HSE06 hybrid DFT gives H_Te in trigonal tellurium in #152 a distance from the H atom to its nearest neighbour, Te (charge +1) of 1.69 Å, a displacement of the H atom from the lattice site (charge +1) of 1.26 Å, a distance from the H atom to its nearest neighbour, Te (charge -1) of 1.68 Å and a displacement of the H atom from the lattice site (charge -1) of 1.22 Å.